{"formula": "Mg₂AgN", "sg": "Cmcm, orthorhombic", "xc": "r²SCAN", "resistivity times mean free path along worst axis [×10⁻¹⁶ Ω m²]": 140}
{"formula": "Y8BSe3S4", "sg": "R-3m", "xc": "r²SCAN", "resistivity times mean free path along worst axis [×10⁻¹⁶ Ω m²]": 32.7}
{"formula": "BaSrIrSi", "sg": "R3m, rhombohedral", "xc": "r2SCAN+rVV10", "resistivity times mean free path along worst axis [×10⁻¹⁶ Ω m²]": 81.9}
{"formula": "Sc2Cu3Al", "sg": "P63/mmc", "xc": "r²SCAN", "resistivity times mean free path along worst axis [×10⁻¹⁶ Ω m²]": 14.1}
{"formula": "Tl₄PbCdO₈", "sg": "R3m, rhombohedral", "xc": "r²SCAN", "resistivity times mean free path along worst axis [×10⁻¹⁶ Ω m²]": 897}
{"formula": "CeMnSi", "sg": "P4/nmm, tetragonal", "xc": "r²SCAN", "resistivity times mean free path along worst axis [×10⁻¹⁶ Ω m²]": 95.3}
{"formula": "CaLa₂Mg₆", "sg": "P6/mmm, hexagonal", "xc": "r²SCAN", "resistivity times mean free path along worst axis [×10⁻¹⁶ Ω m²]": 24.7}
{"formula": "TiCrGe", "sg": "P6̄2m, hexagonal", "xc": "r²SCAN", "resistivity times mean free path along worst axis [×10⁻¹⁶ Ω m²]": 78.0, "spin polarisation of current [%]": 49}
{"formula": "TiFe2Pd8", "sg": "C2/m", "xc": "r²SCAN", "resistivity times mean free path along worst axis [×10⁻¹⁶ Ω m²]": 24.0, "spin polarisation of current [%]": 26}
{"formula": "NbCrPd₆", "sg": "P4/mmm, tetragonal", "xc": "r²SCAN", "resistivity times mean free path along worst axis [×10⁻¹⁶ Ω m²]": 52.8}
{"formula": "ZrNbAs", "sg": "Pmmn, orthorhombic", "xc": "r²SCAN", "resistivity times mean free path along worst axis [×10⁻¹⁶ Ω m²]": 19.5}
{"formula": "La₃MnIn₃Ge₂", "sg": "P6̄2m, hexagonal", "xc": "r²SCAN", "resistivity times mean free path along worst axis [×10⁻¹⁶ Ω m²]": 57.8}
{"formula": "Y₂PtIn₃", "sg": "Pmm2, orthorhombic", "xc": "r²SCAN", "resistivity times mean free path along worst axis [×10⁻¹⁶ Ω m²]": 40.9}
{"formula": "Ca₂IrGa₇", "sg": "P4̄m2, tetragonal", "xc": "r²SCAN", "resistivity times mean free path along worst axis [×10⁻¹⁶ Ω m²]": 45.2}
{"formula": "V5Ni4Pt", "sg": "P4/mmm", "xc": "r²SCAN", "resistivity times mean free path along worst axis [×10⁻¹⁶ Ω m²]": 11.4}
{"formula": "Li2BaZn2Si2", "sg": "R-3m", "xc": "r²SCAN", "resistivity times mean free path along worst axis [×10⁻¹⁶ Ω m²]": 52.1}
{"formula": "Y₂InN", "sg": "P6₃/mmc, hexagonal", "xc": "r²SCAN", "resistivity times mean free path along worst axis [×10⁻¹⁶ Ω m²]": 49.7}
{"formula": "VRuP", "sg": "Pnma, orthorhombic", "xc": "r²SCAN", "resistivity times mean free path along worst axis [×10⁻¹⁶ Ω m²]": 65.7}
{"formula": "Ba₈CuAu₃", "sg": "R3̄m, rhombohedral", "xc": "r2SCAN+rVV10", "resistivity times mean free path along worst axis [×10⁻¹⁶ Ω m²]": 45.6, "spin polarisation of current [%]": -14}
{"formula": "La7In3N2", "sg": "Cmmm", "xc": "r²SCAN", "resistivity times mean free path along worst axis [×10⁻¹⁶ Ω m²]": 37.0}
{"formula": "Ca₂NiPtSn₄", "sg": "Amm2, orthorhombic", "xc": "r²SCAN", "resistivity times mean free path along worst axis [×10⁻¹⁶ Ω m²]": 21.8}
{"formula": "V₂RhPd", "sg": "P4/mmm, tetragonal", "xc": "r²SCAN", "resistivity times mean free path along worst axis [×10⁻¹⁶ Ω m²]": 11.8}
{"formula": "Ca₃Au₄In₂", "sg": "C2/m, monoclinic", "xc": "r²SCAN", "resistivity times mean free path along worst axis [×10⁻¹⁶ Ω m²]": 31.5}
{"formula": "Cs3Ag2HgCl9", "sg": "P-3m1", "xc": "r2SCAN+rVV10", "resistivity times mean free path along worst axis [×10⁻¹⁶ Ω m²]": 52.0}
{"formula": "Pd3Ag2Ga", "sg": "Cmmm", "xc": "r²SCAN", "resistivity times mean free path along worst axis [×10⁻¹⁶ Ω m²]": 19.1}
{"formula": "Sc4AuPSe2", "sg": "P2/m", "xc": "r²SCAN", "resistivity times mean free path along worst axis [×10⁻¹⁶ Ω m²]": 25.3}
{"formula": "Ca₆InSi₂", "sg": "Immm, orthorhombic", "xc": "r²SCAN", "resistivity times mean free path along worst axis [×10⁻¹⁶ Ω m²]": 98.9, "spin polarisation of current [%]": -23}
{"formula": "La6RuBi2", "sg": "P-62m", "xc": "r2SCAN+rVV10", "resistivity times mean free path along worst axis [×10⁻¹⁶ Ω m²]": 48.7, "spin polarisation of current [%]": 4}
{"formula": "CrPdAu6", "sg": "P4/mmm", "xc": "r²SCAN", "resistivity times mean free path along worst axis [×10⁻¹⁶ Ω m²]": 19.6}
{"formula": "Ti₄Ta₂Nb₂Mo", "sg": "P1̄, triclinic", "xc": "r²SCAN", "resistivity times mean free path along worst axis [×10⁻¹⁶ Ω m²]": 11.6}
{"formula": "Na₅Mg₂Tl₄", "sg": "P2/m, monoclinic", "xc": "r²SCAN", "resistivity times mean free path along worst axis [×10⁻¹⁶ Ω m²]": 38.3}
{"formula": "BaPd₃Si₂", "sg": "C2/m, monoclinic", "xc": "r²SCAN", "resistivity times mean free path along worst axis [×10⁻¹⁶ Ω m²]": 32.3}